Computed values

α-cristobalite SiO2(101) surface with 4.9 single silanol groups per nm², surface O atom (bonded to H and Si, and to Hf of the adsorbate; level with the adsorbate-free surface's top heavy atom) beside the adsorbed product of the step Hf-O-H* + Zr(NMe2)4 → Hf-O-Zr(NMe2)3* + HNMe2 (earlier: HfCl4 binds at O-H and loses Cl as HCl, then H2O replaces the grafted group's Cl with OH, releasing HCl (three times)), adsorption density 0.61 nm⁻²
functional: r²SCAN on r²SCAN+rVV10 geometries
remark: the product may have lower forms
Q_Bader of O (ground state): -1.50 e
QTAIM charge of O in the presence of the core hole, including the hole's charge: -0.93 e